First-principles data

## rubidium thallium iodide RbTlI2 in R-3m, No. 166, (10-10) face, thickness t = 7.2 Å
HLE16 results
theoretical min. direct gap: 3.240 eV

## BaGaAlTe4 in P4/nbm, (100) surface, 4.2 Å film
HSE12 results
theoretical min. direct gap: 2.925 eV

## rutile MgF2
r²SCAN results
theoretical min. direct gap: 8.070 eV
expt.: optical gap 11.8 eV (single crystal, approximate one-photon absorption edge)

## Tl2Cu2SnSe4 in Fmm2, (110) surface, 8.0 Å film
HISS results
theoretical min. direct gap: 1.958 eV

## HgSbTeI(0 1 0) in Cm, No. 8, thickness t = 8.5 Å
HISS results
theoretical min. direct gap: 1.839 eV

## InAl2NAs2, (11-20)-oriented film, thickness t ≈ 8 Å (ordered-cell indices), Sb substitution at the outermost As sites
HSE06 results
theoretical min. direct gap: 1.683 eV

## Na2CN2(1 0 0) in C2/m, No. 12, thickness t = 9.5 Å
PBEsol results
theoretical min. direct gap: 2.709 eV

## Cs2Ga2As2O, (110)-oriented film, thickness t ≈ 8 Å (ordered-cell indices), Tl substitution at the outermost Cs sites
HSE06 results
theoretical min. direct gap: 2.095 eV